formula & space group & theory & enthalpy of formation [eV/atom] \\
\hline
Zn3P2S8 & P-4n2 & HSEsol & -0.6 \\